Computed values

DFT-r2SCAN predicts that Cd2Hg2SiGeSe8 in C2 has a cell volume per atom of 27 Å³/atom.
DFT-PBEsol gives a (100) film of Hf2TaSi2 (about 14 Å thick (on the ordered crystal's own axes), with Zr for the outermost Hf) a work function of 3.8 eV.
DFT-r2SCAN gives a neutral selenium antisite on the lead site (site 1 of 2) in ordered PbSe0.5Te0.5 in C2/m, no. 12 (cell size N_atoms = 36) an average outward displacement of the defect's nearest neighbors of -0.003 angstrom and a greatest distance moved by any host atom of 0.397 angstrom.
DFT-HSE06 gives a neutral nitrogen vacancy defect (next to 4 Ta) in MgTa2N4 in Cmcm, no. 63 (42-atom cell, μi = μi(pure element)) (remark: doubtful: it includes the strain energy of another functional's geometry) a formation enthalpy of 2.4 eV.
DFT (LDA) gives the PdCo2Ge2 (100) surface in P4/mbm, no. 127 (thickness t = 13.6 Å) a magnetization M of 0.1 Bohr magnetons per atom.
WC gives CsPd2F5 in C2/m, no. 12 a DOS within ~0.4 eV of EF of 0.547 states/eV per atom.
DFT-r2SCAN predicts that platinum on the nickel site (4-fold site) in Y2Ni3MnGe4 in C222, no. 21 (1 of 9 replaced) (remark: not the ground state) has a DOS within ~0.4 eV of EF of 0.439 states/eV per atom, a near-EF spin polarization of -0.87 %, a net magnetic moment of the simulation cell (spin only) of 11.06 μB and a largest atomic spin magnetic moment of 3.750 μB.
DFT-PBEsol predicts that a neutral Al vacancy (12-fold site) in CoAl3 in P-3m1 (36-atom cell, Al-rich) has a formation enthalpy of 0.8 eV.
DFT-PBEsol gives the ZrAg2In (110) surface in Fm-3m, no. 225 (thickness t = 9.5 Å) a specific surface energy of 1.3 J/m^2.
HSE06+D3(BJ) predicts that a neutral lanthanum vacancy defect in LaHCl2 in R3m, no. 160 (cell size N_atoms = 28) (remark: doubtful: differences from other cells or methods may come from unequal k-meshes, smearings or other settings) has a largest atomic spin magnetic moment of 0.521 μB.
PET-OMAD-S (machine-learned potential) gives Rh2Ga5 in C2/c, no. 15 an isotropic shear modulus μ (Hill approximation) of 36.82 GPa, an E_Hill of 99.71 GPa, a Voigt-Reuss-Hill Poisson ratio ν_VRH of 0.354, a polycrystalline P-wave velocity of 4.389 km/s, a polycrystalline shear wave velocity of 2.087 km/s and a θD from elastic constants of 280.0 K.
HISS+SOC gives the (100) surface of LiAg3Cl4 in I-42m (14.5 Å film) a calculated E_gap of 3.9 eV.